Simulation summary

Within revPBE, YIn₃O₆ (yttrium indium oxide) [Pm, No. 6] (remark: doubtful: it includes the strain energy of another functional's geometry) is found to have an energy of mixing from Y2O3 and In2O3 in the P21/m structure of 0.417 meV/atom.